Computed values

HSE run on InSnI3 (R-3), (11-20) surface, 8.0 Å film finished: calculated lowest direct bandgap = 2.528 eV
GW (G₀W₀@r2SCAN) run on Li2O (P42/mnm, tetragonal) finished: calculated lowest direct bandgap = 5.726 eV